- Co3Ga (space group P6_3/mmc), (0001) surface, 6.1 Å thick: WC (remark: doubtful: it includes the strain energy of another functional's geometry) specific surface energy 2.14 J/m2
- MgZn5O6 (space group P31m), (10-10) surface, 4.9 Å thick: PBE+D3 (remark: doubtful: it includes the strain energy of another functional's geometry) specific surface energy 1.29 J/m2
- Zr2AlN3 (space group I4/mmm), (001) surface, 6.7 Å thick: PBEsol specific surface energy 1.89 J/m2
- TiNbRu2 (space group Fm-3m), (110) surface, 6.6 Å thick: PBEsol specific surface energy 2.45 J/m2